Computed values

Tl₂SnTe₅ (Fmmm), Bi_Te (4-fold site), site fraction 1/20
functional: PBEsol
remark: doubtful
substitution energy: -0.01 eV